First-principles data

crystal  space group  theory  result
Lu3Al5O12  #230  r2SCAN  E_f -3.56 eV/atom
MgSnAsP  #24  r²SCAN+rVV10  bulk modulus B 59 GPa